With DFT-LDA, we obtain for TaHfSe4 (P2/m) a DOS within ~0.2 eV of E_F of 0.358 states/eV per atom.

With r2SCAN meta-GGA, we obtain for Mo2AsP (1 0 0) (Pmn21) (8.3 Å film) a DOS within ~0.2 eV of E_F of 0.736 states/eV per atom.

With SCAN, we obtain for Al3YPN3 (Cm) an effective mass of electrons of 0.36 m_e.

With r2SCAN meta-GGA, we obtain for Ir_Ni in Ni (1 in 27) (remark: doubtful: it includes the strain energy of another functional's geometry) a substitution energy E_sub of 0.08 eV.